the reaction of the HF₂⁻ anion with SiF₃–OSiF₃ (model compound for SiO₂) that cleaves the Si–O linkage in water (explicit solvation by 3 further H2O, 1 mol dm⁻³ etchant, by an associative mechanism) was studied in PBE0-D3(BJ)/SMD//B3LYP-D4 (remark: this method missed its lab check), where its Gibbs energy of the first intermediate relative to the separated reactants (adduct, 25 °C) equals -30.1 kJ/mol, its Gibbs energy of the second transition state relative to the separated reactants (Si-F forms and H transfer, 25 °C) equals -20.2 kJ/mol, its Gibbs energy of the second intermediate relative to the separated reactants (adduct, 25 °C) equals -47.6 kJ/mol, its Gibbs energy of the third transition state relative to the separated reactants (Si-O breaks and H transfer, 25 °C) equals -36.4 kJ/mol and its Gibbs energy of the product complex relative to the separated reactants (25 °C) equals -54.8 kJ/mol. the H₃PO₄-assisted hydrolysis of the Si–F bond in Si(OH)₃-F in aqueous solution (explicit solvation by 3 further H2O, 1 mol dm⁻³ etchant, by an associative mechanism) was studied in LC-ωPBE-D3(BJ)/SMD//B3LYP-D4 (remark: this method missed its lab check), where its Gibbs energy of the first intermediate relative to the separated reactants (adduct, 25 °C) equals 39.6 kJ/mol and its Gibbs energy of the product complex relative to the separated reactants (25 °C) equals 28.7 kJ/mol.